Calculated properties

low-density amorphous InGaZnO₄ (4.75 g/cm³), In atom (neighbours O at 2.06, 2.18, 2.25 and 2.32 Å; H at 1.72 Å; nearest metal Zn at 3.11 Å; 1.72 Å from the defect) at interstitial H (charge -1; as H on metal; nearest metals In at 1.7 Å, Zn at 3.2 Å, Ga at 3.4 Å, Ga at 3.7 Å and Zn at 3.8 Å) / LAK ΔSCF on r2SCAN geometries (remark: not checked against measurements; a learned potential made the glass; usually not the lowest form at this charge; without the cell's charged background, about 0.2 eV higher per unit of positive charge) / XPS chemical shift ΔEb of the In 3d level relative to its mean in the defect-free film -0.46 eV